Q: What does r²SCAN on r²SCAN+rVV10 geometries give for a surface Ge atom (bonded to H and 3 Ge; 1.6 Å below the adsorbate-free surface's top heavy atom) beside reacted SiH2I2 (split into H3IO2Si (with H2O2 from the slab, with no bond to the surface), H (on Ge) and I (on Ge)) on (OH + H)/Ge(100)-(2×1) (one pair per dimer, all OH on one side of the row) (surface coverage 0.78 nm⁻²) (remark: other products may be lower)?
A: The ground-state Bader charge of Ge is 0.33 e and the final-state partial charge on Ge from Bader analysis, including the charge of the core hole is 0.03 e.

Task: estimate the r2SCAN result for Ge(i) migration in Mo3Si [No. 223].
Answer: Q_Bader(Ge), lowest-energy state -1.15 e, magnetic moment of Ge in the lowest-energy state 0 μ_B, ΔV_rel (ground state) 21.8 Å3, nearest germanium-silicon separation in the lowest-energy state 2.13 Å and nearest germanium-molybdenum separation in the lowest-energy state 2.41 Å